DFT results

HSE06 run on beta-Ga2O3 (space group C2/m), Tc on Ga's site, charge +2, spin 1, on the Ga site with 6 O at a mean 2.00 Å, about C1 symmetry, nucleus: Ga with 4 O at 1.81 to 1.93 Å, 3.4 Å from the atom with the most spin (remark: the isotropic part lacks core polarization) finished: ⁶⁹Ga A-tensor eigenvalue of least magnitude = 22.8 MHz, ⁶⁹Ga principal hyperfine coupling constant (second largest in magnitude) = 23.0 MHz, ⁶⁹Ga A-tensor eigenvalue of largest magnitude = 29.4 MHz